Calculated properties

At the r2SCAN+SOC level, Ca2P (I41/amd) shows a mean density of states in a window of roughly ±0.2 eV centred on E_F of 0.884 states/eV per atom.
At the SCAN level, ordered PtS1.5Te0.5 (P3m1) (+1.5% biaxial strain in the (0001) plane) shows a mean density of states in a window of roughly ±0.2 eV centred on E_F of 0.141 states/eV per atom.
According to r2SCAN, TiNiSi (P4/nmm) has a mean density of states in a window of roughly ±0.2 eV centred on E_F of 0.512 states/eV per atom, a directionally averaged bare plasma frequency of 2.367 eV, an intraband plasma frequency ω_p (E ∥ ab) of 2.360 eV, a ħω_p,c of 2.383 eV, an orientation-averaged ρλ product of 23.73 10⁻¹⁶ Ω m² and an ab-plane ρ × λ of 25.45 10⁻¹⁶ Ω m².
At the LAK level, Pt2CuAl (P4/mmm) shows a mean density of states in a window of roughly ±0.2 eV centred on E_F of 0.190 states/eV per atom and a ⟨v_F⟩ of 6.161 10⁵ m/s.
At the AM05 level, BaCu2P2 (P4/nmm) shows a mean density of states in a window of roughly ±0.2 eV centred on E_F of 0.382 states/eV per atom.
At the r2SCAN+SOC level, Ir4N (Pm-3m) (on the lattice of Co4N) shows a mean density of states in a window of roughly ±0.2 eV centred on E_F of 0.819 states/eV per atom.
According to TPSS, ordered HfS1.5Te0.5 (P3m1) has a mean density of states in a window of roughly ±0.2 eV centred on E_F of 0.230 states/eV per atom.
According to LDA, TiCu3 (P63/mmc) (on the lattice of TiRh3) has a mean density of states in a window of roughly ±0.2 eV centred on E_F of 1.063 states/eV per atom.
At the HSEsol level, rocksalt scandium monosulfide (Fm-3m) (+1.2% uniaxial strain along [110]) shows a mean density of states in a window of roughly ±0.2 eV centred on E_F of 0.404 states/eV per atom, a ⟨v_F⟩ of 9.389 10⁵ m/s, a strain-induced change in total energy of 1.068 meV atom⁻¹ and a longitudinal stress in uniaxial tension (+) or compression (−) of 1.554 GPa.
At the LDA level, ZrMoSe3Te (P3m1) shows a mean density of states in a window of roughly ±0.2 eV centred on E_F of 0.293 states/eV per atom.
At the PBEsol level, Ti2V2CN (Imm2) shows a mean density of states in a window of roughly ±0.2 eV centred on E_F of 0.507 states/eV per atom, a shear modulus (VRH average) of 112.5 GPa, a polycrystalline Young's modulus (Hill) of 284.7 GPa, a directionally averaged bare plasma frequency of 3.279 eV, an orientation-averaged ρλ product of 14.97 10⁻¹⁶ Ω m² and a Poisson's ratio (Hill) of 0.266.
At the r2SCAN+SOC level, PtAl5 (P-3m1) shows a mean density of states in a window of roughly ±0.2 eV centred on E_F of 0.361 states/eV per atom.
According to rev-vdW-DF2, Hf3TiN4 (P4/mmm) has a mean density of states in a window of roughly ±0.2 eV centred on E_F of 0.357 states/eV per atom.
At the r2SCAN level, Ag2CuAsTe4 (I-4) (+2% biaxial strain in the (110) plane) shows a mean density of states in a window of roughly ±0.2 eV centred on E_F of 0.259 states/eV per atom, a strain-induced change in total energy of 5.290 meV atom⁻¹ and a half-trace of the in-plane stress tensor (compression negative) of 1.382 GPa.
At the r2SCAN level, Zr2Nb2CN3 (Cmmm) shows a mean density of states in a window of roughly ±0.2 eV centred on E_F of 0.331 states/eV per atom.
At the TM level, Ni2CuZn4 (I4/mmm) shows a mean density of states in a window of roughly ±0.2 eV centred on E_F of 0.333 states/eV per atom.
At the HISS level, FeGa (Pm-3m) shows a mean density of states in a window of roughly ±0.2 eV centred on E_F of 0.398 states/eV per atom and a spin polarization near the Fermi level of -52.01 %.
According to r2SCAN+SOC, Mg3AuAg2 (P4/mmm) has a mean density of states in a window of roughly ±0.2 eV centred on E_F of 0.276 states/eV per atom.
According to vdW-DF-C09, tantalum digermanide (P6222) (+0.75% shear strain between [0001] and [1-100]) has a mean density of states in a window of roughly ±0.2 eV centred on E_F of 0.367 states/eV per atom, a strain-induced change in total energy of 0.305 meV atom⁻¹ and a shearing stress (τ) of 0.806 GPa.
According to PBEsol, MoFe8 (I4/mmm) (on the lattice of MoCr8) (remark: doubtful) has a mean density of states in a window of roughly ±0.2 eV centred on E_F of 0.711 states/eV per atom, a spin polarization near the Fermi level of 15.46 % and a maximum spin magnetic moment on a single atom of 2.284 μ_B.
According to HSE06, BaCu (Cmcm) (remark: doubtful: it relaxed to a cell whose proportions differ from the given one's by over 8%) has a mean density of states in a window of roughly ±0.2 eV centred on E_F of 0.629 states/eV per atom and a ⟨v_F⟩ of 3.971 10⁵ m/s.
According to OFR2, β-ZrSi (Cmcm) (+3% biaxial strain in the (010) plane, other dimensions held) has a mean density of states in a window of roughly ±0.2 eV centred on E_F of 0.327 states/eV per atom, a strain-induced change in total energy of 32.44 meV atom⁻¹ and a half-trace of the in-plane stress tensor (compression negative) of 9.311 GPa.
At the r2SCAN-L level, Co2NiGe2 (R3m) shows a mean density of states in a window of roughly ±0.2 eV centred on E_F of 0.514 states/eV per atom.
At the r2SCAN+rVV10 level, hexagonal ZrO (P-62m) (+3.6% shear strain between [0001] and [1-100]) shows a mean density of states in a window of roughly ±0.2 eV centred on E_F of 0.030 states/eV per atom, a strain-induced change in total energy of 7.409 meV atom⁻¹ and a shearing stress (τ) of 5.155 GPa.
According to LDA, SrRuNiSi2 (I-4m2) has a mean density of states in a window of roughly ±0.2 eV centred on E_F of 0.401 states/eV per atom.
According to HSEsol+SOC, zirconium ditelluride (R-3m) (-2.4% uniaxial strain along [11-20]) has a mean density of states in a window of roughly ±0.2 eV centred on E_F of 0.206 states/eV per atom and a ⟨v_F⟩ of 5.041 10⁵ m/s.
According to r2SCAN+rVV10, BSe (Fm-3m) has a mean density of states in a window of roughly ±0.2 eV centred on E_F of 0.249 states/eV per atom, a ⟨v_F⟩ of 15.21 10⁵ m/s and a total-energy difference E − E_R-3m of 1153 meV atom⁻¹.
At the mBEEF level, Ti2VSi3 (Amm2) (at 12 GPa) shows a mean density of states in a window of roughly ±0.2 eV centred on E_F of 0.497 states/eV per atom.
At the LDA level, SnPb3C2Ge2 (Pmm2) (+1.6% biaxial strain in the (001) plane, other dimensions held) shows a mean density of states in a window of roughly ±0.2 eV centred on E_F of 0.273 states/eV per atom.
At the HSE06 level, platinum (+2% uniaxial strain along [001]) shows a mean density of states in a window of roughly ±0.2 eV centred on E_F of 1.398 states/eV per atom, a ⟨v_F⟩ of 5.039 10⁵ m/s, a strain-induced change in total energy of 1.242 meV atom⁻¹ and a longitudinal stress in uniaxial tension (+) or compression (−) of 1.758 GPa.
At the HSE06 level, Pt6Al2B (Fm-3m) (on the lattice of Rh6Al2B) shows a mean density of states in a window of roughly ±0.2 eV centred on E_F of 0.315 states/eV per atom.
According to HSE06, Ti4MoAl (P4/mmm) (on the lattice of V4MoAl) has a mean density of states in a window of roughly ±0.2 eV centred on E_F of 0.797 states/eV per atom.